## bare GaN(10-10), surface Ga atom (bonded to 3 N, and to I of the adsorbate; 0.2 Å below the adsorbate-free surface's top heavy atom; one of 2 alike) beside intact adsorbed SiH2I2, coverage 1.01 per nm²
r2SCAN ΔSCF on r2SCAN+rVV10 geometries results
remark: its lab check passed, but had no case like this; its calibration, in a metal, may not carry over; at best metastable, as a reacted form is lower
core-level Ga 2p3/2 binding energy (from the vacuum level of the adsorbate-free surface, calibrated to one measured line): 1122.10 eV